## PtMn (space group P4/mmm), at 10 GPa, relaxed from the Cmmm structure
LAK results
remark: doubtful: it includes the strain energy of another functional's geometry
ΔH relative to the CsCl structure type: -1.730 meV/atom

## L10-ordered iron palladium, at a pressure of 1.5 GPa
MEAM (force field) results
ΔH relative to the CsCl structure type: -240.6 meV/atom

## L10 CoFe, at a pressure of 7.5 GPa
MEAM (force field) results
ΔH relative to the CsCl structure type: 0.000 meV/atom

## titanium nickelide (space group R-3m), at a pressure of 9 GPa
PET-OMAD-S (machine-learned potential) results
ΔH relative to the CsCl structure type: 232.0 meV/atom